Simulation summary

At the vdW-DF-C09 level, a CoPdNi5(11-20) slab (R3m) (3.8 Å thick) shows a net magnetic moment μ of 0.85 μB per atom.
At the r2SCAN level, the (100) surface of Zr3SiN (Cmcm) (5.1 Å film) shows an average nearest-neighbor distance of 2.305 Å, a film thickness (nucleus to nucleus) of 3.829 Å and a smallest interatomic separation of 2.184 Å.